Simulation summary

- AuGa2 [Fm-3m]: r2SCAN+D3(BJ) density of states N(E) averaged over approximately EF ± 0.2 eV 0.285 states/eV per atom, average Fermi velocity 11.66 10⁵ m/s, shear modulus (VRH average) 9.90 GPa, polycrystalline Young's modulus (Hill) 28.64 GPa, elastic constant C11 102.6 GPa, elastic constant C12 83.69 GPa
- PtCdSeTe [P4/mmm]: SCAN density of states N(E) averaged over approximately EF ± 0.2 eV 0.334 states/eV per atom, average Fermi velocity 10.14 10⁵ m/s
- HfTiSe2Te2, sheet: r2SCAN meta-GGA density of states N(E) averaged over approximately EF ± 0.2 eV 0.235 states/eV per atom
- GeBiGaTe4 [I-4m2]: r2SCAN meta-GGA density of states N(E) averaged over approximately EF ± 0.2 eV 0.485 states/eV per atom
- BaCaSb4 [Pm], -3% biaxial strain in the (100) plane: PW91 density of states N(E) averaged over approximately EF ± 0.2 eV 0.252 states/eV per atom
- PtNiGeSi [Pm], biaxially strained by +1.2% in the (001) plane: SCAN density of states N(E) averaged over approximately EF ± 0.2 eV 0.331 states/eV per atom
- Co4InTl [P-6m2], at 6 GPa: DFT-LDA density of states N(E) averaged over approximately EF ± 0.2 eV 1.756 states/eV per atom, spin polarisation near the Fermi level -65.84 %, largest on-site spin moment 1.239 μB
- ordered Sb0.5P1.5In [P-6m2], keeping the SbIn2As3 lattice: DFT (PBE) (remark: doubtful) density of states N(E) averaged over approximately EF ± 0.2 eV 0.477 states/eV per atom
- ordered Ge0.5SiSn0.5C [Cm]: optB88-vdW density of states N(E) averaged over approximately EF ± 0.2 eV 0.064 states/eV per atom
- ordered MnSe0.5Te0.5 [P3m1]: DFT (PBE) (remark: not the ground state; doubtful) density of states N(E) averaged over approximately EF ± 0.2 eV 0.245 states/eV per atom, spin polarisation near the Fermi level -37.75 %
- WN [P63/mmc]: PBE+SOC density of states N(E) averaged over approximately EF ± 0.2 eV 0.304 states/eV per atom
- MnP-type FeP [Pnma], biaxially strained by +3% in the (010) plane: vdW-DF-C09 (remark: doubtful) density of states N(E) averaged over approximately EF ± 0.2 eV 0.202 states/eV per atom
- Co3PdFe2 [P3m1]: revPBE density of states N(E) averaged over approximately EF ± 0.2 eV 1.014 states/eV per atom, spin polarisation near the Fermi level -69.35 %, largest on-site spin moment 2.687 μB
- monoclinic NbTe2: optB88-vdW density of states N(E) averaged over approximately EF ± 0.2 eV 0.457 states/eV per atom
- body-centered cubic Na: DFT (PBEsol) density of states N(E) averaged over approximately EF ± 0.2 eV 0.456 states/eV per atom, average Fermi velocity 10.68 10⁵ m/s, shear modulus (VRH average) 2.77 GPa, polycrystalline Young's modulus (Hill) 7.44 GPa, elastic constant C11 8.88 GPa, elastic constant C12 7.54 GPa; vs observed: shear modulus = 2.53 GPa, Young's modulus = 6.8 GPa (bcc), C11 = 7 GPa (bcc, single crystal, 298 K), C12 = 6.1 GPa (single crystal, 300 K)
- CuIn [Imma]: DFT (PBEsol) density of states N(E) averaged over approximately EF ± 0.2 eV 0.273 states/eV per atom, average Fermi velocity 10.75 10⁵ m/s
- FeBi2Se4, 2D sheet, biaxially strained in plane by +3%: revPBE density of states N(E) averaged over approximately EF ± 0.2 eV 0.503 states/eV per atom, spin polarisation near the Fermi level -88.64 %, largest on-site spin moment 3.310 μB
- layered perovskite Sr2MoO4 [I4/mmm], at 8 GPa: rev-vdW-DF2 density of states N(E) averaged over approximately EF ± 0.2 eV 0.325 states/eV per atom
- Th3B2C3 [P2/m]: DFT (PBEsol) density of states N(E) averaged over approximately EF ± 0.2 eV 0.373 states/eV per atom
- MnFeCo3Pd3 [Pmmm], [100]–[001] shear strain: +1.5%: PW91 density of states N(E) averaged over approximately EF ± 0.2 eV 1.131 states/eV per atom, spin polarisation near the Fermi level -17.00 %, largest on-site spin moment 2.997 μB
- Ag: r2SCAN meta-GGA density of states N(E) averaged over approximately EF ± 0.2 eV 0.262 states/eV per atom, average Fermi velocity 14.62 10⁵ m/s
- NbAsBr [P3m1]: PBE+D3(BJ) density of states N(E) averaged over approximately EF ± 0.2 eV 0.710 states/eV per atom
- HfSnSe4 [P-4m2]: WC density of states N(E) averaged over approximately EF ± 0.2 eV 0.202 states/eV per atom
- CoPdNi2Ge4 [Pm]: DFT (PBE) density of states N(E) averaged over approximately EF ± 0.2 eV 0.314 states/eV per atom